First-principles data

1. AuAl2 (purple plague) (space group Fm-3m), interstitial sulfur (S_{i}) diffusion, kick-out geometry at rest (S replaces Au, which is ejected), at the highest saddle point of 3D diffusion, nearest neighbours 2 Al + 2 Au, Al host atoms relaxed off their sites: r²SCAN shortest sulfur-aluminum distance 2.19 Å, shortest sulfur-gold distance 2.35 Å, S–vacancy distance (vacancy on the nearest ideal Al site) 1.53 Å, S jump distance 2.00 Å